Computed values

With r2SCAN, we obtain for the Ba2AgIn3 (20-1) surface [#8] a surface energy of 0.45 J m-2.
With PBEsol, we obtain for the (210) surface of TaPtGa [F-43m] a surface energy of 2.39 J m-2.
Calculations on the Na3PO3S (01-12) surface [#161] with r2SCAN yield a surface energy of 0.44 J m-2.
With r2SCAN, we obtain for the (100) surface of ZrCu4Al [F-43m] a surface energy of 1.80 J m-2.
Calculations on the MnFe4Co2Al (001) surface [#51] with r2SCAN yield a surface energy of 1.38 J m-2.
Calculations on the (110) surface of MgHfPtZn [F-43m] with r2SCAN yield a surface energy of 1.45 J m-2.
With r2SCAN, we obtain for the TbBeP (20-23) surface [#194] a surface energy of 1.50 J m-2.
With r²SCAN+rVV10, we obtain for the (201) surface of Mg2SnSiP4 [P1] a surface energy of 0.89 J m-2.
Calculations on the Li3LaSb2 (0001) surface [#164] with r2SCAN (remark: may be polar) yield a surface energy of 0.67 J m-2.
With r2SCAN, we obtain for the HfZrAl2C2N2 (01-15) surface [#166] a surface energy of 1.89 J m-2.
Calculations on the SrCu9Al4 (114) surface [#140] with r2SCAN yield a surface energy of 1.49 J m-2.
Calculations on the (210) surface of AgHF2 [Pa-3] with r2SCAN yield a surface energy of 0.25 J m-2.
Calculations on the (221) surface of Hf7V9Si8 [P4mm] with r2SCAN yield a surface energy of 2.39 J m-2.
Calculations on the LiCa6LaTi8O24 (101) surface [#6] with r2SCAN yield a surface energy of 1.24 J m-2.
Calculations on the Sb2Te (0001) surface [#164] with r²SCAN+D4 yield a surface energy of 0.18 J m-2.
Calculations on the Ta5WCrC5 (010) surface [#65] with r2SCAN yield a surface energy of 1.72 J m-2.